r²SCAN+rVV10 run on SiO2 (amorphous, surface OH: 4.1 nm⁻²), band of the O-H stretch of hydrogen-bonded OH bonded to Si (the higher in wavenumber of 2 such; one mode per cell) at the reacting site before the step O-H* + O-SiH3* → (O)2SiH2* + H2 (earlier: SiH3(NiPr2) binds at O-H and loses NiPr2 as HNiPr2), 1.5 nm² cell (remark: such values missed their lab check in r2SCAN+rVV10; one small patch, and a learned potential made the glass) finished: ω_harm = 3684 cm⁻¹, harmonic wavenumber ν̃ of the deuterated analogue (D instead of H) = 2682 cm⁻¹
rev-vdW-DF2 run on H-terminated Si(110) (apart from the reaction site), band of the torsion of SiH bonded to Si (mixed with the bend of H bonded to two Si; one mode per cell) at the reacting site after the step SiH3* → SiH* + H2(g) (at two bonded surface atoms (Si-SiH3 and Si-H)), 1.3 nm² cell (remark: the product may have lower forms) finished: ω_harm = 506 cm⁻¹
PBEsol at r²SCAN's lattice run on monoclinic HfO2, tin–oxygen complex (Sn_Hf–O_i), charge +1, C1 symmetry, local vibrational mode: the only one, mainly a stretch of O-O (remark: its lab check passed, but had no case like this) finished: harmonic vibrational wavenumber = 919 cm⁻¹
DFT-PBEsol run on 2H-MoS2 in P63/mmc, N on S's site next to a vacancy of S, 2H polytype, at the measured lattice, charge +1, C3v symmetry, local vibrational mode: the highest of 2, 2-fold degenerate (remark: the structure may be metastable in r2SCAN) finished: harmonic vibrational wavenumber = 694 cm⁻¹
DFT-r2SCAN run on 4H-SiC in P63mc, No. 186, chlorine–silicon complex (Cl_C–Si_C), 4H polytype, charge +3, C1 symmetry, local vibrational mode: the 2nd highest of 2, in a phonon gap (remark: its lab check passed, but had no case like this) finished: harmonic vibrational wavenumber = 689 cm⁻¹, harmonic wavenumber for ²⁸Si → ³⁰Si isotopic substitution at the Si atom of the defect = 679 cm⁻¹, harmonic wavenumber (³⁰Si in place of ²⁸Si at a Si 2.14 Å from the defect's Si) = 684 cm-1
PBEsol at r²SCAN's lattice run on β-Si3N4 in P63/m, Ge on Si's site next to Si on N's site, charge +3, Cs symmetry, local vibrational mode: the 3rd highest of 4, mostly of atoms other than the defect's Si, in a phonon gap (remark: its lab check passed, but had no case like this; may lie within the host's longitudinal optical band) finished: harmonic vibrational wavenumber = 768 cm⁻¹
rev-vdW-DF2 run on Ge(100)-(2×1), with one H on each dimer atom, band of the antisymmetric Mo-O stretch of O bonded to Mo (one mode per cell) at the reacting site after the step Ge-H* + MoO2Cl2 → Ge-MoO2Cl* + HCl, 1.3 nm² cell (remark: the product may have lower forms) finished: ω_harm = 938 cm⁻¹
ωB97X-D3(BJ) run on gaseous TiH2Cl⁺, triplet, rearranged, cation of: chlorodihydridotitanium finished: harmonic wavenumber of normal mode 1 of 6 in order of increasing frequency = 141 cm⁻¹, harmonic wavenumber of normal mode 2 of 6 in order of increasing frequency = 199 cm⁻¹, harmonic wavenumber of normal mode 3 of 6 in order of increasing frequency = 490 cm⁻¹, harmonic wavenumber of normal mode 4 of 6 in order of increasing frequency = 626 cm⁻¹, harmonic wavenumber of normal mode 5 of 6 in order of increasing frequency = 954 cm⁻¹, harmonic wavenumber of normal mode 6 of 6 in order of increasing frequency = 4103 cm⁻¹
HSE06 at r²SCAN's lattice run on bixbyite In2O3 in Ia-3, No. 206, nitrogen–hydrogen complex (N_O–H_i), charge 0, C1 symmetry, local vibrational mode: the 2nd highest of 4, a bend or wag of H across its bond to N finished: harmonic vibrational wavenumber = 1019 cm⁻¹
DFT-PBEsol run on α-Al2O3(0001) (hydroxylated, bridging OH: 15.3 nm⁻²), band of the antisymmetric Si-H stretch of SiH3 bonded to O (2 modes per cell) at the reacting site after the step O-H* + SiH3(NSi2H6) → O-SiH3* + disilazane, 1.4 nm² cell (remark: such values missed their lab check in r2SCAN+rVV10; the product may have lower forms) finished: harmonic freq. (intensity-weighted avg.) = 2102 cm⁻¹